Computed values

Mo4Co2NiAg [Pmm2, no. 25], keeping the Mo4Co2CuNi lattice / GGA-PBEsol / calculated band gap 0.00 eV